Simulation summary

formula	theory	result
Cd recoil in GaSb under −2% strain	PBEsol Born-Oppenheimer dynamics	threshold energy for atomic displacement 5.45 eV
Al knocked out of GaP at +1.9% strain	PBEsol Born-Oppenheimer dynamics	threshold energy for atomic displacement 9.09 eV
Tl recoil in GaAs under −2% strain	VASP (LDA)	threshold energy for atomic displacement 13.1 eV; threshold electron beam energy for displacement damage 718 keV; activation energy for return 0.393 eV; relaxation volume Ω_rel of the pair -6.62 Å³
Tl recoil in GaSb under +2% strain	VASP (LDA)	threshold energy for atomic displacement 7.44 eV; threshold electron beam energy for displacement damage 474 keV; FP formation energy 3.10 eV; activation energy for return 0.397 eV
Tl knocked out of GaP at +2% strain	VASP (LDA)	threshold energy for atomic displacement 12.8 eV; threshold electron beam energy for displacement damage 704 keV; FP formation energy 6.22 eV; relaxation volume Ω_rel of the pair 1.13 Å³
Sn recoil in AlAs under +2% strain	VASP (LDA)	threshold energy for atomic displacement 11.3 eV; threshold electron beam energy for displacement damage 429 keV; FP formation energy 6.17 eV; activation energy for return 0.362 eV
Ga recoil in GaP under −1% strain	VASP (LDA)	threshold energy for atomic displacement 9.86 eV; FP formation energy 5.55 eV; activation energy for return 0.426 eV; relaxation volume Ω_rel of the pair -4.06 Å³
Sn recoil in AlSb under +1.5% strain	VASP (LDA)	threshold energy for atomic displacement 8.11 eV; FP formation energy 4.26 eV; activation energy for return 0.489 eV; relaxation volume Ω_rel of the pair -6.39 Å³
Ge displaced from its lattice site in Si at −1.5% strain	VASP (LDA)	threshold energy for atomic displacement 9.44 eV; activation energy for return 1.16 eV
Al knocked out of GaAs at +1% strain	PBEsol Born-Oppenheimer dynamics	threshold energy for atomic displacement 7.46 eV
Hg knocked out of GaSb at −1.1% strain	PBEsol Born-Oppenheimer dynamics	threshold energy for atomic displacement 4.55 eV
Sn recoil in InAs under −2.5% strain	VASP (LDA)	threshold energy for atomic displacement 10.6 eV; activation energy for return 1.05 eV; relaxation volume Ω_rel of the pair -17.5 Å³
Hg recoil in InAs under −2% strain	PBEsol Born-Oppenheimer dynamics	threshold energy for atomic displacement 4.73 eV
In knocked out of SiC	VASP (LDA)	threshold energy for atomic displacement 33.6 eV; threshold electron beam energy for displacement damage 924 keV; activation energy for return 0.00956 eV; relaxation volume Ω_rel of the pair 16.8 Å³
Hg recoil in GaAs under −1% strain	VASP (LDA)	threshold energy for atomic displacement 9.29 eV; threshold electron beam energy for displacement damage 552 keV; FP formation energy 3.86 eV; activation energy for return 0.165 eV
Ga recoil in AlP under −1% strain	VASP (LDA)	threshold energy for atomic displacement 9.74 eV; FP formation energy 5.73 eV; activation energy for return 0.527 eV; relaxation volume Ω_rel of the pair -5.37 Å³